DFT results

rMS-RPBEl run on tetragonal TaAu in P4/mmm, tetragonal finished: calculated electronic band gap = 0.00 eV
PBEsol run on L12 VRh3, under uniaxial strain of +0.75% in the [111] direction finished: mean density of states in a window of roughly ±0.2 eV centred on E_F = 0.589 states/eV per atom, average v_F = 4.884 10⁵ m/s, strain energy per atom = 1.206 meV/atom, uniaxial stress σ (positive in tension) = 3.859 GPa
r2SCAN run on monoclinic NiAl7 in C2/m, monoclinic finished: density = 3.457 g/cc, avg. NN distance r_NN = 2.690 Å, cell parameter a = 9.616 Å, b-axis lattice constant = 5.538 Å, length of lattice vector c = 4.750 Å, interaxial angle β in the conventional cell = 109.9 deg
PBEsol run on monoclinic NaAgF2 in P21/m, monoclinic (remark: without LO-TO splitting) finished: highest-frequency Γ mode without LO–TO splitting = 297 cm^-1